Relaxed structures from a DFT study of these cases:
- trichloro(cyclopentadienyl)hafnium adsorbed on a full inhibitor layer of butanethiol (bound by BuSH → C4H9S* + ½ H2; 6.1 per nm²) on bare W(110)
- the reaction [C4H9S]* + HfCpCl3 → Cl* + [C4H9S]Hf(C5H5)Cl2 (HfCpCl3 = trichloro(cyclopentadienyl)hafnium) at a full inhibitor layer of butanethiol (bound by BuSH → C4H9S* + ½ H2; 6.1 per nm²) on bare W(110)
- the reaction HfCpCl3 → C5H4Cl3Hf* + H* (by C-H scission; HfCpCl3 = trichloro(cyclopentadienyl)hafnium) at a full inhibitor layer of butanethiol (bound by BuSH → C4H9S* + ½ H2; 6.1 per nm²) on bare W(110)
- the reaction HfCpCl3 → Hf(C5H5)Cl2* + Cl* (HfCpCl3 = trichloro(cyclopentadienyl)hafnium) at a full inhibitor layer of butanethiol (bound by BuSH → C4H9S* + ½ H2; 6.1 per nm²) on bare W(110)
- trichloro(cyclopentadienyl)hafnium adsorbed on a full inhibitor layer of butanethiol (bound by BuSH → C4H9S* + ½ H2; 6.1 per nm²), less one molecule per cell, on bare W(110)
- the reaction HfCpCl3 → C5H4Cl3Hf* + H* (by C-H scission; HfCpCl3 = trichloro(cyclopentadienyl)hafnium) at a full inhibitor layer of butanethiol (bound by BuSH → C4H9S* + ½ H2; 6.1 per nm²), less one molecule per cell, on bare W(110)
- the reaction [C4H9S]* + HfCpCl3 → Cl* + [C4H9S]Hf(C5H5)Cl2 (HfCpCl3 = trichloro(cyclopentadienyl)hafnium) at a full inhibitor layer of butanethiol (bound by BuSH → C4H9S* + ½ H2; 6.1 per nm²), less one molecule per cell, on bare W(110)
- the reaction HfCpCl3 → Hf(C5H5)Cl2* + Cl* (HfCpCl3 = trichloro(cyclopentadienyl)hafnium) at a full inhibitor layer of butanethiol (bound by BuSH → C4H9S* + ½ H2; 6.1 per nm²), less one molecule per cell, on bare W(110)

They can include metastable forms and reference structures, such as a clean host or a free molecule. Learned potentials proposed many of the starting structures, and made any amorphous part.

A slab (C41Cl3H86HfS9W84), relaxed in r2SCAN+rVV10 with the first 42 atoms held:
224
Lattice="12.9382 0 0 -5.9863 11.47 0 0 0 32.5" pbc="T T F"
W 3.862 0.273 6
W 11.586 0.819 6
W 6.373 1.365 6
W 1.159 1.912 6
W 8.883 2.458 6
W 3.669 3.004 6
W -1.545 3.55 6
W 6.179 4.096 6
W 0.965 4.643 6
W 8.69 5.189 6
W 3.476 5.735 6
W -1.738 6.281 6
W 5.986 6.827 6
W 0.772 7.374 6
W 8.497 7.92 6
W 3.283 8.466 6
W -1.931 9.012 6
W 5.793 9.558 6
W 0.579 10.104 6
W -4.635 10.651 6
W 3.09 11.197 6
W 0 0 8.235
W 7.724 0.546 8.235
W 2.51 1.092 8.235
W 10.235 1.639 8.235
W 5.021 2.185 8.235
W -0.193 2.731 8.235
W 7.531 3.277 8.235
W 2.317 3.823 8.235
W 10.042 4.37 8.235
W 4.828 4.916 8.235
W -0.386 5.462 8.235
W 7.338 6.008 8.235
W 2.124 6.554 8.235
W -3.09 7.101 8.235
W 4.635 7.647 8.235
W -0.579 8.193 8.235
W 7.145 8.739 8.235
W 1.931 9.285 8.235
W -3.283 9.832 8.235
W 4.441 10.378 8.235
W -0.772 10.924 8.235
W 3.857 0.275 10.449
W 8.878 2.466 10.448
W 3.683 2.997 10.444
W -4.624 10.651 10.446
W 11.588 0.819 10.483
W 6.382 1.353 10.452
W 1.164 1.913 10.495
W -1.544 3.557 10.5
W 6.17 4.102 10.457
W 0.971 4.639 10.492
W 8.692 5.186 10.457
W 3.471 5.739 10.505
W -1.75 6.287 10.453
W 5.988 6.83 10.477
W 0.752 7.361 10.484
W 8.489 7.92 10.455
W 3.276 8.449 10.473
W -1.925 9.011 10.453
W 5.792 9.562 10.495
W 0.577 10.097 10.465
W 3.103 11.205 10.491
W 7.712 0.55 12.619
W 2.517 1.098 12.623
W 5.019 2.166 12.636
W -0.205 2.709 12.613
W 7.522 3.266 12.628
W 10.038 4.368 12.626
W 4.851 4.898 12.626
W -3.098 7.097 12.624
W -0.592 8.204 12.635
W 7.16 8.744 12.613
W -3.278 9.822 12.632
W 4.391 10.29 12.63
W -0.789 10.925 12.642
W 2.349 3.783 12.741
W 7.339 5.994 12.658
W 2.117 6.605 12.678
W 1.887 9.289 12.665
W 10.197 1.638 12.766
W -0.428 5.479 12.778
W 4.637 7.611 12.802
W -5.961 11.434 12.759
S 11.247 0.237 14.433
S 9.053 3.055 14.517
S 0.668 4.107 14.452
S -1.564 6.881 14.52
S 6.581 7.359 14.534
S 0.795 10.632 14.484
S -4.142 11.1 14.517
S 4.241 3.43 14.553
S 3.332 6.802 14.756
H 3.697 0.567 15.741
H 6.891 1.231 15.731
H 2.481 8.896 15.698
H 6.236 3.995 15.767
H 9.101 5.112 15.773
H 8.47 8.14 15.811
H -1.414 8.916 15.804
H 10.637 4.237 15.924
C 7.267 0.227 15.953
H 8.361 0.252 15.952
C 2.63 0.511 15.977
H 2.226 1.527 15.98
C 5.179 4.135 16.011
C 9.549 4.134 15.971
H 4.954 5.204 16.021
C -1.025 7.911 15.993
H 0.068 7.951 15.955
C 3.212 8.153 16.023
C 7.393 8.161 16.009
H 4.198 8.629 16.019
H 7.065 9.204 16.004
C 11.656 0.849 16.139
H -0.198 0.968 16.12
H 11.198 1.838 16.18
C 1.052 4.683 16.184
H 2.141 4.761 16.198
H 0.638 5.691 16.219
H 0.93 2.803 17.228
H 7.978 3.415 17.241
H -0.562 3.726 17.249
H 7.36 6.4 17.238
H -2.646 7.264 17.24
H -3.202 10.227 17.206
H 5.662 10.439 17.186
H -0.384 11.126 17.181
C 0.713 11.123 17.235
H 4.129 11.286 17.232
H 5.1 2.411 17.297
H 3.661 3.406 17.346
C 4.757 3.453 17.297
C 9.069 3.515 17.269
C 0.529 3.819 17.309
C -1.551 7.309 17.281
H 5.905 7.369 17.336
C 6.999 7.435 17.28
H 1.005 10.07 17.324
C -3.647 11.229 17.261
C 5.214 11.435 17.276
H 9.457 2.493 17.362
H -1.214 6.27 17.369
H 1.83 7.295 17.44
C 2.894 7.553 17.384
H -4.728 11.069 17.358
H 3.434 6.603 17.496
H 3.935 0.628 18.418
H 6.834 1.46 18.402
H 9.073 5.34 18.412
H -1.466 9.126 18.433
H 2.767 9.431 18.442
C 7.159 0.415 18.475
C 2.852 0.489 18.499
H 8.255 0.45 18.49
H 2.428 1.5 18.521
C 5.276 4.181 18.534
H 6.365 4.276 18.472
C 9.483 4.326 18.493
H 10.572 4.45 18.491
H 4.892 5.208 18.527
C -1.11 8.093 18.514
C 7.527 8.124 18.534
H -0.015 8.16 18.524
H 8.62 8.191 18.48
C 3.267 8.463 18.548
H 4.34 8.678 18.497
H 7.172 9.161 18.548
C 11.59 0.598 18.612
H -0.261 0.738 18.633
H 11.164 1.607 18.663
C 0.925 4.425 18.657
H 2.017 4.514 18.7
H 0.544 5.452 18.71
C 4.888 3.494 19.837
H 7.954 3.576 19.843
C 9.04 3.686 19.8
H 7.471 6.389 19.841
H -2.687 7.413 19.847
C 7.107 7.421 19.817
C -1.596 7.473 19.818
H -3.041 10.227 19.807
H 5.599 10.264 19.827
C -3.469 11.233 19.796
H -0.428 11.222 19.786
C 0.664 11.269 19.772
C 5.162 11.266 19.827
H 5.302 2.484 19.894
H 0.819 2.612 19.853
H 9.469 2.686 19.917
H 3.801 3.409 19.927
H -0.669 3.553 19.855
C 0.421 3.63 19.855
H -1.212 6.455 19.937
H 6.017 7.384 19.903
C 2.929 7.849 19.9
H 1.038 10.249 19.895
H -4.551 11.129 19.922
H 4.075 11.148 19.852
H 3.43 6.885 20.026
H 1.853 7.671 19.994
H 6.971 0.377 20.642
H 2.905 0.301 20.664
H 5.254 4.048 20.705
H 9.349 4.276 20.665
H 7.494 7.933 20.701
H -1.269 8.057 20.681
H 3.232 8.498 20.724
H 11.445 0.292 20.753
H 0.719 4.1 20.794
Cl 7.324 2.539 22.738
Cl 11.038 2.44 22.797
Cl 3.096 10.758 22.85
Hf 9.136 1.451 23.751
H 6.807 1.769 25.814
H 8.629 3.737 25.808
C 8.564 0.407 25.927
C 9.956 0.682 25.949
C 7.876 1.639 25.879
C 10.124 2.087 25.926
H 11.066 2.612 25.91
C 8.84 2.68 25.872
H 2.129 10.896 25.905
H 4.759 11.415 25.954

A slab (C41Cl3H86HfS9W84), relaxed in r2SCAN+rVV10 with the first 42 atoms held:
224
Lattice="12.9382 0 0 -5.9863 11.47 0 0 0 32.5" pbc="T T F"
W 3.862 0.273 6
W 11.586 0.819 6
W 6.373 1.365 6
W 1.159 1.912 6
W 8.883 2.458 6
W 3.669 3.004 6
W -1.545 3.55 6
W 6.179 4.096 6
W 0.965 4.643 6
W 8.69 5.189 6
W 3.476 5.735 6
W -1.738 6.281 6
W 5.986 6.827 6
W 0.772 7.374 6
W 8.497 7.92 6
W 3.283 8.466 6
W -1.931 9.012 6
W 5.793 9.558 6
W 0.579 10.104 6
W -4.635 10.651 6
W 3.09 11.197 6
W 0 0 8.235
W 7.724 0.546 8.235
W 2.51 1.092 8.235
W 10.235 1.639 8.235
W 5.021 2.185 8.235
W -0.193 2.731 8.235
W 7.531 3.277 8.235
W 2.317 3.823 8.235
W 10.042 4.37 8.235
W 4.828 4.916 8.235
W -0.386 5.462 8.235
W 7.338 6.008 8.235
W 2.124 6.554 8.235
W -3.09 7.101 8.235
W 4.635 7.647 8.235
W -0.579 8.193 8.235
W 7.145 8.739 8.235
W 1.931 9.285 8.235
W -3.283 9.832 8.235
W 4.441 10.378 8.235
W -0.772 10.924 8.235
W 8.877 2.466 10.448
W 3.683 2.997 10.444
W -4.625 10.65 10.445
W 3.857 0.274 10.45
W 11.589 0.819 10.483
W 6.383 1.354 10.453
W 1.165 1.912 10.493
W -1.545 3.558 10.499
W 6.17 4.102 10.459
W 0.971 4.638 10.492
W 8.693 5.186 10.458
W 3.471 5.738 10.503
W -1.75 6.287 10.454
W 5.988 6.83 10.477
W 0.751 7.362 10.484
W 8.49 7.919 10.456
W 3.277 8.448 10.473
W -1.925 9.011 10.453
W 5.794 9.562 10.493
W 0.577 10.097 10.465
W 3.103 11.205 10.49
W 7.711 0.551 12.619
W 2.515 1.097 12.624
W 5.018 2.167 12.637
W -0.206 2.708 12.609
W 7.524 3.268 12.629
W 10.038 4.368 12.628
W 4.851 4.899 12.626
W -3.096 7.097 12.626
W -0.592 8.204 12.637
W 7.157 8.742 12.616
W -3.279 9.821 12.631
W 4.387 10.286 12.624
W -0.789 10.927 12.642
W 2.345 3.786 12.741
W 7.34 5.994 12.66
W 2.118 6.604 12.673
W 1.885 9.291 12.666
W 10.197 1.638 12.763
W -0.426 5.478 12.78
W 4.636 7.612 12.796
W -5.962 11.434 12.753
S 11.242 0.227 14.42
S 9.057 3.054 14.525
S 0.659 4.095 14.453
S -1.561 6.882 14.529
S 6.596 7.355 14.544
S 0.795 10.625 14.487
S -4.138 11.094 14.52
S 4.24 3.429 14.554
S 3.337 6.784 14.748
H 3.736 0.502 15.733
H 6.919 1.238 15.716
H 2.476 8.866 15.706
H 6.242 3.958 15.774
H 9.145 5.129 15.763
H 8.524 8.058 15.809
H -1.382 8.938 15.789
C 7.297 0.236 15.939
H 8.391 0.26 15.918
H 10.664 4.225 15.921
H 0.09 7.956 15.945
C 2.667 0.489 15.97
H 2.304 1.521 15.969
C 5.187 4.127 16.011
C 9.574 4.144 15.969
H 4.989 5.202 16.013
C -1.003 7.931 15.988
C 3.218 8.129 16.02
C 7.451 8.129 16.01
H 4.198 8.616 16.013
H 7.171 9.186 16.005
C 11.631 0.842 16.126
H -0.23 1.018 16.104
H 11.122 1.806 16.182
C 1.021 4.681 16.19
H 2.103 4.826 16.195
H 0.542 5.659 16.237
H 1.036 2.788 17.217
H -0.521 3.597 17.242
H -3.256 10.198 17.196
H 5.751 10.428 17.164
H -0.331 11.149 17.202
C 0.766 11.148 17.239
H 4.164 11.171 17.194
H 5.036 2.408 17.297
H 3.641 3.465 17.346
C 4.738 3.464 17.298
H 7.991 3.482 17.252
C 9.085 3.547 17.274
C 0.559 3.771 17.307
H 7.349 6.379 17.254
H -2.626 7.326 17.253
C -1.53 7.353 17.287
H 5.931 7.402 17.34
C 7.027 7.428 17.287
H 1.061 10.097 17.338
C -3.64 11.225 17.256
C 5.235 11.391 17.253
H 9.437 2.513 17.366
H -1.212 6.309 17.386
H 1.859 7.232 17.436
C 2.917 7.514 17.379
H -4.728 11.129 17.361
H 3.479 6.576 17.482
H 4 0.499 18.419
H 8.328 0.506 18.447
H 6.898 1.503 18.373
H 9.149 5.369 18.422
H -1.417 9.179 18.424
C 2.909 0.449 18.492
C 7.232 0.463 18.458
H 2.569 1.491 18.506
C 5.287 4.165 18.538
H 6.379 4.212 18.477
C 9.533 4.344 18.496
H -2.313 4.438 18.483
H 4.949 5.208 18.537
C -1.068 8.143 18.509
C 7.578 8.105 18.537
H 8.672 8.126 18.485
H 0.027 8.201 18.506
C 3.274 8.423 18.547
H 4.342 8.666 18.489
H 7.265 9.155 18.544
H 2.749 9.379 18.451
C 11.551 0.576 18.593
H -0.313 0.794 18.626
H 11.051 1.55 18.641
C 0.905 4.388 18.664
H 1.983 4.581 18.705
H 0.426 5.371 18.74
H 0.991 2.551 19.813
C 0.49 3.523 19.848
C 4.87 3.487 19.836
C 9.09 3.714 19.81
H 7.429 6.372 19.838
C 7.132 7.424 19.825
C -1.543 7.539 19.825
H -3.127 10.194 19.813
H 5.683 10.253 19.823
H 4.094 11.013 19.821
C -3.48 11.229 19.788
C 5.168 11.217 19.805
H -0.317 11.275 19.82
C 0.774 11.341 19.78
H 5.224 2.453 19.874
H 9.493 2.703 19.921
H -0.588 3.339 19.852
H 3.78 3.463 19.933
H 8.001 3.635 19.869
H -1.169 6.519 19.949
H -2.634 7.49 19.87
H 6.044 7.459 19.933
C 2.961 7.793 19.897
H 1.168 10.331 19.926
H -4.569 11.203 19.89
H 3.481 6.836 20.01
H 1.89 7.595 20.003
H 7.088 0.478 20.627
H 2.912 0.272 20.663
H 11.393 0.279 20.727
H 5.27 4.009 20.708
H 9.43 4.297 20.669
H 7.571 7.901 20.705
H -1.198 8.127 20.679
H 3.263 8.439 20.724
H 0.749 4.001 20.795
H 0.485 1.328 21.901
H 7.209 10.121 21.958
C 0.54 0.701 22.779
C -5.564 10.764 22.809
Cl 10.476 2.09 22.92
Cl 4.179 9.853 23.085
Hf 11.361 0.191 23.969
C 0.697 1.156 24.113
C 7.459 10.346 24.161
H 0.783 2.187 24.423
H 7.375 9.329 24.515
C 0.689 0.026 24.964
H 0.767 0.042 26.039
Cl 10.614 0.355 26.176

A slab (C37Cl3H77HfS8W84), relaxed in r2SCAN+rVV10 with the first 42 atoms held:
210
Lattice="12.9382 0 0 -5.9863 11.47 0 0 0 32.5" pbc="T T F"
W 3.862 0.273 6
W 11.586 0.819 6
W 6.373 1.365 6
W 1.159 1.912 6
W 8.883 2.458 6
W 3.669 3.004 6
W -1.545 3.55 6
W 6.179 4.096 6
W 0.965 4.643 6
W 8.69 5.189 6
W 3.476 5.735 6
W -1.738 6.281 6
W 5.986 6.827 6
W 0.772 7.374 6
W 8.497 7.92 6
W 3.283 8.466 6
W -1.931 9.012 6
W 5.793 9.558 6
W 0.579 10.104 6
W -4.635 10.651 6
W 3.09 11.197 6
W 0 0 8.235
W 7.724 0.546 8.235
W 2.51 1.092 8.235
W 10.235 1.639 8.235
W 5.021 2.185 8.235
W -0.193 2.731 8.235
W 7.531 3.277 8.235
W 2.317 3.823 8.235
W 10.042 4.37 8.235
W 4.828 4.916 8.235
W -0.386 5.462 8.235
W 7.338 6.008 8.235
W 2.124 6.554 8.235
W -3.09 7.101 8.235
W 4.635 7.647 8.235
W -0.579 8.193 8.235
W 7.145 8.739 8.235
W 1.931 9.285 8.235
W -3.283 9.832 8.235
W 4.441 10.378 8.235
W -0.772 10.924 8.235
W 3.857 0.27 10.451
W 11.584 0.815 10.493
W 6.378 1.353 10.45
W 1.158 1.913 10.501
W 8.876 2.465 10.451
W 3.675 2.987 10.451
W -1.544 3.551 10.501
W 6.17 4.1 10.456
W 0.965 4.641 10.496
W 8.689 5.183 10.451
W 3.47 5.724 10.502
W -1.756 6.278 10.451
W 5.977 6.825 10.468
W 0.765 7.363 10.502
W 8.483 7.919 10.45
W 3.277 8.457 10.462
W -1.924 9.006 10.456
W 5.798 9.571 10.49
W 0.582 10.095 10.468
W -4.625 10.648 10.451
W 3.098 11.207 10.489
W 7.711 0.545 12.614
W 5.018 2.157 12.628
W -0.184 2.747 12.623
W 7.519 3.263 12.625
W 4.852 4.907 12.625
W -3.113 7.086 12.628
W -0.598 8.211 12.625
W 7.151 8.726 12.614
W -3.289 9.815 12.625
W 4.393 10.298 12.63
W 2.5 1.084 12.655
W 10.039 4.357 12.655
W -0.471 5.451 12.749
W 7.342 5.994 12.651
W 2.181 6.648 12.672
W 4.641 7.611 12.711
W 1.897 9.275 12.711
W -0.787 10.921 12.651
W 10.197 1.648 12.757
W 2.347 3.744 12.751
W -5.96 11.441 12.758
S 11.211 0.2 14.396
S 1.313 5.218 14.357
S 9.018 3.084 14.543
S 4.162 3.409 14.528
S -1.607 6.906 14.526
S 6.39 7.278 14.495
S 0.791 10.672 14.496
S -4.144 11.06 14.544
H 5.995 4.412 15.737
H -1.563 8.996 15.734
H 3.75 0.423 15.756
H 6.569 1.234 15.753
H 8.853 5.157 15.758
H 8.286 8.035 15.754
H 8.197 0.558 15.935
H 4.509 5.364 15.937
H -0.034 8.115 15.936
H 6.935 9.169 15.928
C 7.131 0.318 15.962
C 2.68 0.457 15.982
H 2.36 1.501 15.953
C 9.389 4.23 15.983
C 4.926 4.352 15.963
H 10.46 4.441 15.953
C -1.124 8.02 15.96
C 7.214 8.113 15.96
C 11.296 0.342 16.233
H 0.959 2.971 16.233
H -0.533 3.887 16.237
C 1.236 5.096 16.186
H 12.364 0.39 16.455
H 10.844 1.312 16.454
H 2.275 5.098 16.523
H 0.764 6.023 16.521
C 0.482 3.867 16.649
H 5.061 9.721 16.669
H 3.571 10.623 16.664
C 4.622 10.679 16.964
H 5.06 2.619 17.218
H 7.121 6.385 17.222
H -2.728 7.35 17.216
H -0.352 10.914 17.22
H 7.874 3.43 17.278
C 4.632 3.628 17.261
C 8.958 3.596 17.289
C -1.634 7.422 17.256
H 5.715 7.424 17.338
C 6.809 7.436 17.254
H 1.216 10.14 17.34
H -3.294 10.215 17.279
C 0.726 11.119 17.255
C -3.661 11.249 17.289
H 9.407 2.599 17.385
H 3.548 3.486 17.366
H -1.273 6.391 17.351
H -4.752 11.172 17.386
C 0.438 3.785 18.173
H 0.16 1.641 18.339
H 11.596 2.559 18.331
H 3.974 0.584 18.417
H 6.595 1.486 18.369
H 6.243 4.499 18.397
H 8.889 5.429 18.417
H 8.496 8.178 18.367
H -1.573 9.244 18.408
C 2.883 0.521 18.5
C 7.043 0.492 18.483
H 8.125 0.659 18.517
H 2.526 1.557 18.478
C 5.159 4.371 18.485
C 9.348 4.437 18.5
H 10.43 4.612 18.479
H 4.736 5.38 18.502
C 7.407 8.119 18.481
C -1.205 8.215 18.486
H -0.112 8.286 18.504
H 7.058 9.157 18.514
C 4.724 10.856 18.478
H 1.466 3.788 18.556
H -0.021 4.7 18.567
C -0.309 2.564 18.686
H 10.272 0.35 18.764
H 5.78 10.914 18.769
H 4.48 8.762 18.968
H 2.978 9.672 18.962
C 4.036 9.726 19.227
Cl 2.172 6.58 19.435
H -0.337 2.531 19.779
H 5.267 2.657 19.823
C 4.826 3.657 19.788
C 8.958 3.784 19.819
H 7.454 6.398 19.809
C 7.055 7.416 19.785
H -2.788 7.543 19.819
C -1.696 7.584 19.781
H -0.496 11.215 19.81
C -3.495 11.338 19.819
C 0.592 11.326 19.787
H 9.451 2.814 19.935
H 3.744 3.539 19.888
H 7.879 3.61 19.871
H -1.331 6.556 19.86
H 5.974 7.342 19.915
H -3.137 10.306 19.871
H 1.021 10.331 19.917
H -4.582 11.313 19.934
H 4.106 9.847 20.311
H 7.454 7.952 20.65
H 2.907 0.408 20.674
H 6.871 0.456 20.652
H 5.185 4.219 20.654
H 9.235 4.406 20.674
H -1.344 8.135 20.656
H 1.758 3.53 20.86
H -0.5 4.948 21.096
C 1.475 4.124 21.715
C 0.28 4.875 21.839
Hf 2.142 6.521 21.778
Cl 4.392 6.745 22.386
Cl 1.215 8.585 22.382
C 2.234 4.308 22.892
H 3.209 3.891 23.091
C 0.298 5.52 23.097
H -0.46 6.185 23.479
C 1.51 5.177 23.746
H 1.837 5.536 24.711

A slab (C37Cl3H77HfS8W84), relaxed in r2SCAN+rVV10 with the first 42 atoms held:
210
Lattice="12.9382 0 0 -5.9863 11.47 0 0 0 32.5" pbc="T T F"
W 3.862 0.273 6
W 11.586 0.819 6
W 6.373 1.365 6
W 1.159 1.912 6
W 8.883 2.458 6
W 3.669 3.004 6
W -1.545 3.55 6
W 6.179 4.096 6
W 0.965 4.643 6
W 8.69 5.189 6
W 3.476 5.735 6
W -1.738 6.281 6
W 5.986 6.827 6
W 0.772 7.374 6
W 8.497 7.92 6
W 3.283 8.466 6
W -1.931 9.012 6
W 5.793 9.558 6
W 0.579 10.104 6
W -4.635 10.651 6
W 3.09 11.197 6
W 0 0 8.235
W 7.724 0.546 8.235
W 2.51 1.092 8.235
W 10.235 1.639 8.235
W 5.021 2.185 8.235
W -0.193 2.731 8.235
W 7.531 3.277 8.235
W 2.317 3.823 8.235
W 10.042 4.37 8.235
W 4.828 4.916 8.235
W -0.386 5.462 8.235
W 7.338 6.008 8.235
W 2.124 6.554 8.235
W -3.09 7.101 8.235
W 4.635 7.647 8.235
W -0.579 8.193 8.235
W 7.145 8.739 8.235
W 1.931 9.285 8.235
W -3.283 9.832 8.235
W 4.441 10.378 8.235
W -0.772 10.924 8.235
W 3.676 2.989 10.447
W 8.484 7.919 10.45
W 3.854 0.266 10.452
W 11.584 0.82 10.49
W 6.379 1.355 10.45
W 1.157 1.916 10.494
W 8.886 2.464 10.47
W -1.537 3.554 10.49
W 6.171 4.096 10.461
W 0.966 4.645 10.488
W 8.688 5.178 10.453
W 3.469 5.726 10.506
W -1.757 6.279 10.45
W 5.978 6.823 10.467
W 0.767 7.365 10.505
W 3.273 8.454 10.455
W -1.927 9.004 10.459
W 5.793 9.567 10.484
W 0.58 10.096 10.467
W -4.634 10.655 10.47
W 3.096 11.2 10.48
W 7.716 0.556 12.609
W 5.017 2.162 12.623
W -0.204 2.712 12.618
W 4.847 4.907 12.634
W 7.335 5.992 12.642
W -3.109 7.086 12.625
W -0.593 8.208 12.631
W 7.157 8.73 12.61
W -3.293 9.813 12.649
W 4.431 10.352 12.616
W -0.785 10.915 12.644
W 2.493 1.08 12.652
W 10.226 1.623 12.722
W 7.529 3.258 12.657
W 2.335 3.755 12.731
W 10.04 4.339 12.669
W -0.458 5.444 12.73
W 2.187 6.664 12.682
W 4.641 7.636 12.697
W 1.916 9.289 12.696
W 6.955 11.447 12.754
S 1.291 5.189 14.355
S 4.117 3.4 14.51
S -1.593 6.886 14.514
S 6.374 7.29 14.48
S 0.798 10.698 14.489
S 11.178 0.202 14.574
S 9.011 3.243 14.618
S -4.094 11.117 14.565
H 0.739 2.682 15.448
H -1.483 8.968 15.729
H 4.891 9.554 15.744
H 3.402 10.485 15.727
H 3.862 0.257 15.814
H 6.446 1.216 15.771
H -0.771 3.522 15.76
H 5.88 4.472 15.759
H 8.386 5.27 15.793
H 8.233 7.943 15.834
H 8.128 0.688 15.923
H 6.998 9.212 15.859
C 4.474 10.547 15.916
C 2.798 0.408 16.022
C 7.088 0.351 15.962
H 2.593 1.48 16.007
C 4.813 4.359 15.97
C 9.078 4.461 16.041
H 4.343 5.347 15.951
C -1.099 7.972 15.969
H -0.006 8.008 15.975
C 7.162 8.135 15.957
C 0.247 3.378 16.144
C 0.993 4.697 16.106
H 10.092 4.87 16.06
H 1.981 4.632 16.567
H 0.445 5.526 16.558
H 4.996 2.607 17.198
H -2.768 7.351 17.168
C 6.601 7.568 17.243
H -0.292 10.815 17.241
C 0.766 11.1 17.25
H 7.725 3.32 17.264
C 4.545 3.605 17.257
C 8.736 3.743 17.332
H 6.776 6.487 17.267
C -1.676 7.41 17.253
H 5.511 7.691 17.253
H -3.476 10.143 17.257
H 1.325 10.157 17.298
C 4.806 11.099 17.288
C -3.651 11.225 17.308
H 10.418 0.659 17.367
H -0.241 1.751 17.431
H 3.466 3.437 17.368
H -1.33 6.378 17.393
H 5.895 11.159 17.398
H -4.737 11.349 17.402
C 0.197 2.748 17.533
H 9.406 2.881 17.451
H 1.219 2.601 17.902
H -1.608 3.755 18.14
H 4.605 9.233 18.338
H 3.147 10.185 18.308
H 6.463 1.393 18.447
H 6.146 4.456 18.412
H -1.696 9.246 18.378
H 7.048 9.306 18.428
C 4.231 10.256 18.422
H 4.093 0.161 18.486
C 3.013 0.334 18.546
C 7.056 0.472 18.486
H 8.103 0.794 18.451
H 2.892 1.421 18.55
C -0.613 3.552 18.539
C 5.062 4.341 18.489
H 4.647 5.354 18.507
H 8.115 5.452 18.486
H 8.296 8.084 18.458
C -1.297 8.232 18.482
C 7.209 8.223 18.479
H -0.208 8.336 18.529
C 8.845 4.64 18.561
H 9.823 5.131 18.569
H -0.141 4.513 18.763
Cl 2.029 6.455 19.315
H -0.74 3.007 19.478
H 5.117 2.608 19.806
C 4.71 3.623 19.785
H -2.894 7.495 19.764
C -1.805 7.603 19.772
C 6.636 7.679 19.78
H 5.554 7.82 19.822
H 1.397 10.286 19.85
C 4.57 10.819 19.795
C -3.527 11.223 19.84
C 0.801 11.201 19.789
H 10.161 0.363 19.911
H 7.673 3.373 19.882
H 3.625 3.54 19.889
C 8.643 3.876 19.863
H -1.38 6.602 19.894
H 6.824 6.607 19.885
H -3.417 10.135 19.865
H -0.248 10.907 19.873
H 5.653 10.867 19.942
H -4.593 11.446 19.939
H 9.411 3.106 19.982
H 1.399 3.509 20.556
H -1.527 8.195 20.645
H 4.153 10.204 20.597
H 2.971 0.16 20.716
H 7.035 0.344 20.659
H 5.093 4.162 20.655
H 8.693 4.538 20.731
H 7.066 8.18 20.651
H -0.738 4.946 21.291
C 1.278 4.018 21.5
Hf 2.03 6.379 21.662
C 0.148 4.781 21.887
Cl 4.265 6.691 22.273
Cl 1.02 8.392 22.295
H 3.203 3.622 22.545
C 2.223 4.074 22.548
C 0.393 5.299 23.181
C 1.677 4.869 23.588
H -0.27 5.94 23.741
H 2.171 5.125 24.513
